## InGa5P2As4 in Pm, -1.2% biaxial strain in the (001) plane
PET-OMAD-S (machine-learned potential) results
volume: 22.3 Å³ per atom